Simulation summary

formula	symmetry	theory	theoretical band gap [eV]	observed
Ca$_{3}$Ge$_{3}$H$_{2}$	Cmcm	r²SCAN+rVV10	0.00	-
antiperovskite CoNi$_{3}$N	-	r²SCAN	0.00	-
NaAcTe$_{2}$	R-3m	HSE	2.36	-
K3Sn2GeSb3	P3m1	r²SCAN+rVV10	0.34	-
AgI$_{3}$	C2	HSE	1.46	-
Li$_{2}$AgSb	F-43m	HSE	0.84	-
WO$_{3}$ (tungsten trioxide)	P6mm	r²SCAN+D4	2.78	WO3 (P21/c): band gap = 2.7 eV (indirect)
CsLuS$_{2}$	P6$_{3}$/mmc	HSE	3.09	-
Mg2PbP2	Pnma	HSE	1.18	-
Bi$_{2}$UO$_{6}$ (bismuth uranate)	P-3m1	r²SCAN+D4	1.58	-
Y$_{2}$HgS$_{4}$	Fd-3m	HSE	1.25	-
RbAuP	C2/m	HSE06 with spin-orbit coupling	0.88	-
Tl$_{2}$CuNbTe$_{4}$	C2	HSE	0.96	-
KWB$_{3}$O$_{8}$	P1	HSE	4.33	-
ZnGa$_{2}$SnP$_{4}$	Pmm2	HSE	1.56	-
Ti2AlB2	P-6m2	r²SCAN	0.00	-
ZrCl$_{2}$ (zirconium dichloride)	P-6m2	HSE06+D3	1.31	-
Y$_{2}$(CO$_{3}$)$_{2}$(SO$_{4}$)	P2$_{1}$2$_{1}$2	G0W0 with spin-orbit coupling	8.93	-
LiAu(OH)2	Pccm	HSE	2.00	-
2H-NaTaS$_{2}$	-	r²SCAN	0.77	-
AuBrCl$_{2}$	C2/c	HSE	1.80	-
K$_{2}$F$_{3}$	I4/mmm	G0W0 with spin-orbit coupling	5.37	-
Cs$_{2}$AgClF$_{8}$	Immm	DD-r²SCANH with spin-orbit coupling	5.83	-
MgSb2O4	P42/mbc	DD-r²SCANH with spin-orbit coupling	4.13	-